{"compound": "tetragonal Li8SrCd4", "space_group": "I4/mmm, tetragonal", "method": "r2SCAN", "partial DOS of Sr 4d states at EF per eV and Sr atom": 1.05, "partial DOS of Cd 4d states at EF per eV and Cd atom": 0.007}
{"compound": "rhombohedral Zr2PTe", "space_group": "R3m, rhombohedral", "method": "r2SCAN", "C11 [GPa]": 175, "C12 [GPa]": 52.1, "C13 [GPa]": 83.3, "C33 [GPa]": 191, "C44 [GPa]": 76.4, "C14 [GPa]": -15.2}
{"compound": "tetragonal TiPd14Sn", "space_group": "P4/mmm, tetragonal", "method": "r2SCAN", "partial DOS of Ti 3d states at EF per eV and Ti atom": 0.55, "partial DOS of Pd 4d states at EF per eV and Pd atom": 0.81, "partial DOS of Sn 5s states at EF per eV and Sn atom": 0.11, "partial DOS of Sn 5p states at EF per eV and Sn atom": 0.37}
{"compound": "orthorhombic Ti4Fe3Co", "space_group": "Pmmm, orthorhombic", "method": "r2SCAN", "absorptive part of the interband relative permittivity at 3 eV": 25, "absorptive part of the interband relative permittivity at 5 eV": 11}
{"compound": "cubic Cs2LiScCl6", "space_group": "Fm-3m, cubic", "method": "r2SCAN+rVV10", "CBM effective mass [m_e]": 3.80}
{"compound": "orthorhombic MgPt2Cu", "space_group": "Cmmm, orthorhombic", "method": "r2SCAN", "spectral reflectance R(λ) at 450 nm [%]": 57, "spectral reflectance R(λ) at 550 nm [%]": 56, "spectral reflectance R(λ) at 633 nm [%]": 56, "spectral reflectance R(λ) at 650 nm [%]": 57}
{"compound": "Ba5Mg2Sb5F", "space_group": "Cmcm", "method": "r2SCAN+rVV10", "modulus of rigidity [GPa]": 23.4, "Young's modulus E [GPa]": 57.9, "Poisson's coefficient ν": 0.24, "crystal density [g/cm3]": 5.10, "bulk modulus B [GPa]": 36.6, "Ranganathan–Ostoja-Starzewski anisotropy index": 0.42}
{"compound": "trigonal SrGaSnH", "space_group": "P3m1, trigonal", "method": "r2SCAN", "distance between the nearest gallium and hydrogen atoms [Å]": 1.72, "distance between the nearest strontium and hydrogen atoms [Å]": 2.59, "distance between the nearest gallium and tin atoms [Å]": 2.67}
{"compound": "orthorhombic Mg2NiCuGa4", "space_group": "Amm2, orthorhombic", "method": "r2SCAN", "distance between the nearest nickel and gallium atoms [Å]": 2.43, "distance between the nearest copper and gallium atoms [Å]": 2.48, "distance between the nearest magnesium and nickel atoms [Å]": 2.62, "distance between the nearest magnesium and copper atoms [Å]": 2.63}
{"compound": "tetragonal CoIr4", "space_group": "I4/m, tetragonal", "method": "r2SCAN", "C11 [GPa]": 565, "C12 [GPa]": 206, "C13 [GPa]": 232, "C33 [GPa]": 518, "C44 [GPa]": 239, "C66 [GPa]": 220}
{"compound": "trigonal CsPbMgCl6", "space_group": "P312, trigonal", "method": "HSE06", "calculated direct gap Eg^dir [eV]": 0.92, "calculated SOC-corrected band gap [eV]": 0.76}
{"compound": "Mg2CdSe3", "space_group": "Cc", "method": "r2SCAN+rVV10 shifted to the HSE06 gap", "optical absorption edge at 1 μm⁻¹ (direct transitions only) [eV]": 2.92, "calculated E_onset − Eg [eV]": 0.03, "optical absorption edge at 10 μm⁻¹ (direct transitions only) [eV]": 3.91, "linear absorption coefficient (direct transitions, 589 nm) [per μm]": 0.00, "photovoltaic efficiency limit of a 0.5 μm film from direct optical transitions [%]": 5.5}